1. rubidium potassium arsenide (RbK2As) in Fm-3m, temperature: 600, doping: 21: scattering in proportion to the density of states in r²SCAN with spin-orbit coupling Seebeck coefficient α with DOS-proportional scattering at a p-type doping level of 10²¹ cm⁻³ and 600 K 169 uV/K
2. elpasolite Cs2KScCl6 in Fm-3m: r²SCAN+rVV10, averaged at 300 K mean hole effective mass mh* 3.00 m_e